Simulation summary

tetragonal Cr8Co (I4/mmm, no. 139) (-1.2% uniaxial strain along [100]) was studied in PBEsol, where its magnetic moment per atom equals 0.25 μ_B/atom.
Rb2TlGaCl6 (P4/mmm) was studied in PBEsol, where its mean atomic volume equals 29.6 Å³/atom.
Within r2SCAN, monoclinic Cu4Sn2Te5S (Cm, no. 8) is found to have a formation energy from the elements of -0.10 eV/atom.
Within r2SCAN, monoclinic Hf2Ta3Si4 (P21/c, no. 14) is found to have a lattice parameter a of 6.825 Å, a b-axis length of 6.818 Å, a lattice parameter c of 6.660 Å, a theoretical density of 11.50 g/cc, a mean nearest-neighbor separation of 2.553 Å and a conventional unit cell angle β of 109.4 °.
trigonal K2TiN2 (P-3m1, no. 164) was studied in r2SCAN+SOC, where its mean atomic volume equals 18.5 Å³/atom.
Heusler TiRu2Al (Fm-3m, no. 225) was studied in HSE06, where its density of states within about 0.2 eV of the Fermi energy equals 0.619 states/eV per atom and its ⟨vF⟩ equals 4.491 10⁵ m/s.
CIAs (Pmmn) was studied in rev-vdW-DF2, where its electron effective mass equals 0.68 m₀.
Within r2SCAN, hexagonal Al4SnC2Se (P-6m2, no. 187) is found to have a density of states within about 0.2 eV of the Fermi energy of 0.121 states/eV per atom.
InSc2CSn (P4/mmm) was studied in HSE06 (remark: doubtful: it includes the strain energy of another functional's geometry), where its formation energy from the elements equals -0.39 eV/atom.
tetragonal UFe4Si4 (I4/m, no. 87) (+1.2% biaxial strain in the (001) plane) was studied in PET-OMat-S (machine-learned potential) (remark: not the ground state), where its energy difference ΔE with respect to the unstrained lattice equals 4.095 meV per atom and its half-trace of the in-plane stress tensor (compression negative) equals 3.875 GPa.
orthorhombic Mg2Co5O7 (Imm2, no. 44) was studied in PBEsol, where its density of states within about 0.4 eV of the Fermi energy equals 0.798 states/eV per atom, its spin polarisation near the Fermi level equals -64.45 % and its largest on-site spin moment equals 2.537 μB.
Within OFR2, monoclinic AuSn2Sb3 (Cm, no. 8) (Imm2 order) is found to have a density of states within about 0.4 eV of the Fermi energy of 0.203 states/eV per atom.
Na2MnSiSe4 (P-4) was studied in GW (G0W0 from r2SCAN), where its calculated energy band gap equals 3.16 eV.
KAlSeS (P-1) (P-1 order with 71% unlike pairs) was studied in PBE0, where its calculated energy band gap equals 4.77 eV.
Within HSE12s, orthorhombic SrCa3Rh2Ag2N2 (Fmmm, no. 69) is found to have a mean atomic volume of 20.1 Å³/atom.
Within r2SCAN+D3(BJ), orthorhombic Cu2SnGeO6 (Pmm2, no. 25) is found to have a lattice parameter a of 3.077 Å, a b-axis length of 7.779 Å, a lattice parameter c of 4.959 Å, a theoretical density of 5.798 g/cc, a mean nearest-neighbor separation of 1.882 Å and a shortest Sn–neighbor distance in the first coordination shell of 1.955 Å.
monoclinic HfZrPtS3Se3 (Cm, no. 8) was studied in r2SCAN+D3(BJ), where its strong optical absorption onset E_onset at 10 μm⁻¹ equals 1.542 eV, its reflectivity at 589 nm equals 40.00 %, its refractive index at 589 nm equals 4.008, its refractive index at 193 nm equals 1.967 and its k (193 nm) equals 1.755.
orthorhombic AgAuSn8 (C222, no. 21) was studied in LDA, where its density of states within about 0.2 eV of the Fermi energy equals 0.466 states/eV per atom.
tetragonal Ca3AsClBr2 (P4/mmm, no. 123) was studied in r2SCAN, where its formation energy from the elements equals -2.18 eV/atom.
Within EAM (force field), rhombohedral CoNi2Pd3 (R32, no. 155) is found to have a mean atomic volume of 13.2 Å³/atom.
Ta2NbMoSe8 (Pmm2) was studied in r2SCAN+rVV10, where its mean atomic volume equals 22.0 Å³/atom.
CoNi2Ga3 (P4/mmm) was studied in SevenNet-0 (machine-learned potential), where its formation energy from the elements equals -0.35 eV/atom.
tetragonal SiGeO4 (I-4, no. 82) was studied in r2SCAN, where its strong optical absorption onset E_onset at 10 μm⁻¹ equals 6.594 eV, its reflectivity at 589 nm equals 4.754 %, its refractive index at 589 nm equals 1.558, its k (589 nm) equals 0.000 and its refractive index at 193 nm equals 1.913.
tetragonal SrCoZnGa2 (P4/mmm, no. 123) was studied in PBEsol+DMFT, where its largest long-lived d-shell local moment in the paramagnetic state equals 0.178 μB, its maximum instantaneous local moment of a d shell equals 1.348 μB and its mass enhancement factor equals 1.170.
InB3N4 (Cm) was studied in B3LYP, where its calculated energy band gap equals 1.88 eV.
PdNiAuIn (Pmmm) was studied in LDA, where its density of states within about 0.2 eV of the Fermi energy equals 0.264 states/eV per atom.
Within PBEsol, Ga5AlP2As4 (Pmm2) (+3.6% shear strain between [010] and [001]) is found to have a hole effective mass (harmonic mean over directions) of 0.151 m₀, an energy difference ΔE with respect to the unstrained lattice of 5.057 meV per atom and a shear stress τ of 2.063 GPa.
PtAuNiGa (P4/nmm) was studied in HISS, where its mean atomic volume equals 14.1 Å³/atom.
Within PBEsol, trigonal Sn2Pb2SSe3 (P3m1, no. 156) is found to have a formation energy from the elements of -0.35 eV/atom.
tetragonal Ti4CuAl (P4/mmm, no. 123) (-1.5% biaxial strain in the (110) plane) was studied in r2SCAN, where its lattice parameter a equals 2.923 Å, its lattice parameter c equals 11.06 Å, its theoretical density equals 4.959 g/cc, its mean nearest-neighbor separation equals 2.723 Å, its shortest Al–neighbor distance in the first coordination shell equals 2.792 Å and its longest Al–neighbour distance in the first coordination sphere equals 2.923 Å.
Within r2SCAN, rhombohedral HgZn6Se7 (R3m, no. 160) is found to have a formation energy from the elements of -0.75 eV/atom.
tetragonal Sc2Ir3PdSi4 (P-4m2, no. 115) was studied in HSE06, where its calculated energy band gap equals 0.00 eV.